According to HSE, In4Bi (space group P-3m1) has a calculated E_g of 0.00 eV. According to optB88-vdW, NbNi₂TiZn₂ (space group No. 164) (+2% [11̄00] uniaxial strain, lateral dimensions fixed) has a calculated E_g of 0.00 eV. At the HSE level, Mg₅Sc₃ (space group No. 139) shows a calculated E_g of 0.00 eV. According to HSE, CSi₇ (space group No. 121) has a calculated E_g of 0.98 eV. According to HSE, Ni2SiO4 (space group Fd-3m) (-1.5% biaxial strain in the (111) plane) has a calculated E_g of 4.62 eV. At the r2SCAN+rVV10 level, S₆SnTiZr (space group No. 156) shows a calculated E_g of 0.69 eV. According to HSE, B₂CSe (space group No. 122) (in the B₂CS lattice) has a calculated E_g of 1.51 eV. According to PBE0-1/3, Ga3AlP4 (space group Pm) has a calculated E_g of 3.37 eV. According to HSE06+D3(BJ), Hg₆SSe₅ (space group No. 5) has a calculated E_g of 1.62 eV. According to HSE, Ga₂LaTi₂ (space group No. 139) has a calculated E_g of 0.00 eV. At the GGA-PBEsol level, LiNa₂O₄Ta (space group No. 8) shows a calculated E_g of 2.80 eV. At the GW (G0W0@r2SCAN) level, Cs2SrZn2Se3S (space group Cm) shows a calculated E_g of 3.38 eV. At the rev-vdW-DF2 level, Br₆IrLiRb₂ (space group No. 164) (in the Cs₂LiIrBr₆ lattice) shows a calculated E_g of 1.49 eV. According to r2SCAN+D3(BJ), Bi₄CaK₂Rb₂Sr₃ (space group No. 42) (in the Rb₂K₂Sr₃CaSb₄ lattice) has a calculated E_g of 1.30 eV. At the AM05 level, InO₂Pd (space group No. 194) shows a calculated E_g of 0.00 eV. According to SG4, Nb₂Pd₃Ta (space group No. 123) has a calculated E_g of 0.00 eV.